Computed values

Task: estimate the r2SCAN result for NiZr2AsP (P63/mmc).
Answer: ħω_p 2.3 eV, Fermi-surface rms of the electron group velocity 0.46 ×10⁶ m/s, N(EF) for both spins 0.16 per eV per atom, electron-phonon interaction constant λel-ph 0.19, transport e-ph coupling strength (λtr) 0.20 and λtr-weighted median phonon energy 19 meV

Q: What does HSE06 give for Bi2TiO5 (C2/c)?
A: The electronic part of the relative permittivity (εel) is 4.73, the refr. index is 2.18, the refractive index anisotropy (Δn) is 0.024, the R (below Eg) is 0.137 and the electronic polarizability is 17.1 Å³ per formula unit.

Q: What does HSE06 + SOC give for p-type conduction in Zn7Mo (Fm-3m)?
A: The thermopower S with 1e+18 carriers/cm³ at 600 K is 3 uV/K, the thermopower S with 1e+19 carriers/cm³ at 600 K is 3 uV/K, the thermopower S with 1e+20 carriers/cm³ at 600 K is 3 uV/K and the thermopower S with 1e+21 carriers/cm³ at 600 K is 3 uV/K.

Task: estimate the HSE06 + SOC result for p-type conduction in AlGaAsP (R3m).
Answer: maximum PF/τ at 300 K 11 ×10¹⁰ W/(m K² s), maximum PF/τ at 600 K 37 ×10¹⁰ W/(m K² s) and maximum PF/τ at 900 K 70 ×10¹⁰ W/(m K² s)

Q: What does r2SCAN+rVV10 give for Ba6P3O (Cmc21)?
A: The vibrational free energy at 50 K is 22 meV atom⁻¹, the vibrational free energy at 100 K is 15 meV atom⁻¹, the vibrational free energy at 200 K is -13 meV atom⁻¹, the vibrational free energy at 298 K is -52 meV atom⁻¹, the vibrational free energy at 600 K is -216 meV atom⁻¹ and the vibrational free energy at 1000 K is -493 meV atom⁻¹.

Measurements on Zr0.5Nb0.5C (alloy, Fm-3m) find a resistivity of 68 μΩ cm (before irradiation).
Q: What does r2SCAN give for NbZrC2 (R-3m)?
A: The room-temperature resistivity is 23.0 μΩ cm.

Q: What does r2SCAN + SOC give for p-type conduction in VGaO4 (I-4) (remark: The holes are so heavy that they may hop rather than move in bands, which the calculation assumes)?
A: The thermopower S with 1e+18 carriers/cm³ at 900 K is 906 uV/K, the thermopower S with 1e+19 carriers/cm³ at 900 K is 707 uV/K, the thermopower S with 1e+20 carriers/cm³ at 900 K is 509 uV/K and the thermopower S with 1e+21 carriers/cm³ at 900 K is 309 uV/K.

Q: What does HSE06 + SOC give for BiMgSrF (P4/nmm)?
A: The carrier concentration n = p in the undoped material at 600 K is 1.4e+16 per cm³ and the carrier concentration n = p in the undoped material at 900 K is 3.7e+17 per cm³.

Task: estimate the r2SCAN result for Hf3O3N2 (Cm) (temp. 300 K).
Answer: median free path ℓ of the phonons that carry heat 120 nm, median group velocity of heat-carrying phonons 2.8 km/s and median phonon scattering time for heat-carrying modes 34 ps

Task: estimate the r2SCAN+U result for CoBaF4 (Cc).
Answer: net magnetic moment μ 0.00 μB/atom

Q: What does r2SCAN + SOC give for LiMg2Tl (Fm-3m) (remark: The undoped crystal's own electrons and holes change the coefficient by 10 μV/K or more up to 10²¹ per cm³ at 300 K, up to 10²¹ at 600 K and up to 10²¹ at 900 K, and the second set's often at heavier doping and lower temperature too. Those values, of which some even have their sign reversed, hang on the overlap, and on giving electrons and holes the same relaxation time. r2SCAN can close a real gap. HSE06 gives these bands no gap)?
A: The carrier concentration n = p in the undoped material at 300 K is 1.4e+21 per cm³, the carrier concentration n = p in the undoped material at 600 K is 1.4e+21 per cm³ and the carrier concentration n = p in the undoped material at 900 K is 1.5e+21 per cm³.

Q: What does r2SCAN+U give for CoTe6O13 (P-1) (remark: without LO-TO splitting)?
A: The maximum zone-center phonon frequency (no LO-TO splitting) is 782 cm-1.